First-principles data

Compound; Symmetry; Case; Theory; Remark; ⁵³Cr principal hyperfine coupling constant (smallest in magnitude) [MHz]; Intermediate-magnitude principal value of the ⁵³Cr hyperfine tensor [MHz]; ⁵³Cr A-tensor principal component of largest magnitude [MHz]; Core-electron part of the ⁵³Cr isotropic HFCC [MHz]
wurtzite AlN; P63mc; Cr on Al's site, charge +2, spin 1/2, about Cs symmetry, nucleus: Cr with 4 N at 1.79 to 1.81 Å, part of the defect and with the most spin; HSE06; "transition-metal guests' couplings missed their lab check; the orbital term is left out, and may be large"; -6.32; -6.45; 68.5; 59.5